{"formula": "AuScBaTe3", "sg": "P21/m", "case": "(010)-oriented surface, 13.0 Å thick layer", "xc": "DFT-r2SCAN", "calculated bandgap [eV]": 1.25}
{"formula": "CdZn2S3", "sg": "P31m", "case": "(10-10) surface, 5.8 Å film", "xc": "DFT-PBEsol", "calculated bandgap [eV]": 2.31}
{"formula": "Ca2TeCl2", "sg": "P-3m1", "xc": "HSE03", "calculated bandgap [eV]": 3.37}
{"formula": "USbSe", "sg": "P4/nmm", "xc": "DFT-HSE06", "calculated bandgap [eV]": 0.00}
{"formula": "Al2Ga4As3P3", "sg": "C2", "xc": "DFT-PBEsol", "calculated bandgap [eV]": 1.30}
{"formula": "Li4SeO5", "sg": "C2/c", "case": "(001) surface, 3.9 Å film", "xc": "DFT-r2SCAN", "calculated bandgap [eV]": 3.49}
{"formula": "PtCu5Ni", "sg": "P1", "xc": "PBEsol+DMFT", "calculated bandgap [eV]": 0.00}
{"formula": "Mg3ZnCd2S4Se2", "sg": "P1", "xc": "SCAN0", "calculated bandgap [eV]": 4.14}
{"formula": "PdCo2Ge2", "sg": "P4/mbm", "case": "(100) surface, 6.8 Å film", "xc": "DFT-r2SCAN", "calculated bandgap [eV]": 0.00}
{"formula": "RuY3Ba", "case": "(001)-oriented film, ≈13-Å-thick layer with the outermost Ba substituted by La, indices in the ordered crystal's lattice basis", "xc": "DFT-PBEsol", "calculated bandgap [eV]": 0.00}
{"formula": "TlGeSbBr6", "sg": "P312", "case": "(11-20)-oriented surface, 10.7 Å thick layer", "xc": "DFT-PBEsol", "remark": "doubtful: the cells may differ in a second way, such as a distortion that only some of them made, so their differences needn't come from the stated change", "calculated bandgap [eV]": 1.95}
{"formula": "PbLiRbCl6", "sg": "P312", "case": "(11-20)-oriented surface, 9.9 Å thick layer", "xc": "HSEsol", "calculated bandgap [eV]": 1.53}